First-principles data

SiGe7 in Amm2, #38, -1% uniaxial strain along [010] by DFT-PBE → distance from Ge to its farthest first-shell neighbor 2.494 angstrom
Sn3In3ZrBa in P4mm, #99, on the lattice of CaZrIn3Sn3 by DFT-PBEsol → calculated energy gap 0.00 eV
ZnCdTe2 in R3m, #160 by DFT (LDA) → atomic volume 29.8 Å³/atom
TaZrAlC3 in C2/m, #12 by DFT-r2SCAN (remark: doubtful: it includes the strain energy of another functional's geometry) → enthalpy of formation -0.46 eV/atom
L12 Ni3Ge, at 4 GPa by SCAN → atomic volume 10.7 Å³/atom
AlIn5N6 in Cm, #8, +1.5% uniaxial strain along [100] by PBE0@PBE (remark: doubtful: the smearing may have much effect on the result) → calculated lowest direct bandgap 1.597 eV
beta-K2CO3 in C2/c, +1.5% uniaxial strain along [010] by DFT-r2SCAN → electron effective mass m* 0.59 m0
BaZnF4 (barium zinc fluoride) in R-3m, #166 by GLLB-SC → calculated energy gap 7.49 eV
Ti2TaHfSi4 in Pmm2, #25, at 9 GPa by DFT-PBE → atomic volume 14.8 Å³/atom
SnO2 (tin(IV) oxide) in P3_121, #152, +1% biaxial strain in the (10-10) plane, other dimensions held by DFT-PBE → electron effective mass m* 0.38 m0; vs experiment: unstrained SnO2 (P42/mnm): electron mass 0.3 m_e (density-of-states)
SnGe in Imm2, #44 by DFT-PBE → density of states N(E) averaged over approximately EF ± 0.2 eV 0.056 states/eV per atom
Cu2S (dicopper sulfide) in P4_32_12, #96, +1% uniaxial strain along [110] by DFT-PBEsol (remark: without LO-TO splitting) → highest phonon wavenumber at q = 0 (without LO–TO splitting) 339 cm-1
Hf2Ti2S4TeSe3, sheet, -1.5% uniaxial strain along a shortest lattice vector by DFT-PBEsol → strain-induced change in total energy 2.007 meV atom⁻¹, uniaxial stress as force per unit width (positive for tension) -1.113 N/m
Ru4GeSi3 in R3, #146 by DFT-PBEsol → lattice parameter along the a axis 6.659 angstrom, cell length c 8.259 angstrom, density 8.814 g cm⁻³, ⟨dNN⟩ 2.398 angstrom, shortest center-to-vertex distance in the Si coordination polyhedron 2.389 angstrom, distance from Si to its farthest first-shell neighbor 2.969 angstrom
InV2Nb in Ama2, #40 by DFT-PBEsol → density of states N(E) averaged over approximately EF ± 0.2 eV 1.298 states/eV per atom
2H epsilon-gallium monoselenide by PET-OMat-S+D3(BJ) (machine-learned potential) (remark: without LO-TO splitting) → highest phonon wavenumber at q = 0 (without LO–TO splitting) 300 cm-1; vs experiment: highest zone-centre phonon 308.6 cm⁻¹ (ε, 298 K, A1' mode, Raman)
B2NP in P3m1, #156 by GFN1-xTB (tight binding) → calculated energy gap 1.18 eV
NbN in Fm-3m by SCAN → density of states N(E) averaged over approximately EF ± 0.2 eV 0.468 states/eV per atom
Ni7FeMn6 in P4/mmm, #123, -1.5% biaxial strain in the (001) plane by PW91 → calculated energy gap 0.00 eV
Ca3Sc2Mn17Ge8 in Amm2 by DFT-PBE → enthalpy of formation -0.09 eV/atom
Al2Ga2In3As7 in R3m, #160, +0.5% biaxial strain in the (0001) plane by DFT-PBEsol → (0001) out-of-plane strain -0.269 %
Ga6In2Te3Se5 in P3m1, #156, at 1 GPa by vdW-DF-cx → electron effective mass m* 0.06 m0
PtLa in Cmcm, #63, on the lattice of LaAu by DFT-PBEsol → density of states N(E) averaged over approximately EF ± 0.2 eV 0.752 states/eV per atom, avg. Fermi velocity vF 5.319 10⁵ m/s, direction-averaged Drude plasma frequency 5.005 eV, bulk resistivity × MFP, directional mean 12.04 10⁻¹⁶ Ω m²
In2ScN3 in Cmc2_1, #36 by DFT-HSE06 → calculated energy gap 2.56 eV